Computed values

1. AlAsInSb (Pm, No. 6): DFT-PBE polycrystalline shear modulus in the Voigt-Reuss-Hill approximation 25.84 GPa, Young's modulus (Voigt–Reuss–Hill average) 65.78 GPa, VRH Poisson's ratio 0.273, Vickers hardness (empirical model) 3.902 GPa, longitudinal wave velocity of the polycrystalline aggregate 4.182 km s⁻¹, aggregate shear-wave velocity V_S 2.338 km s⁻¹
2. PbS2Zn (R3m, No. 160): PET-MAD-S 1.6 (machine-learned potential) polycrystalline shear modulus in the Voigt-Reuss-Hill approximation 19.20 GPa, Young's modulus (Voigt–Reuss–Hill average) 50.23 GPa, C11 83.19 GPa, C12 37.36 GPa, C13 19.13 GPa, C33 77.28 GPa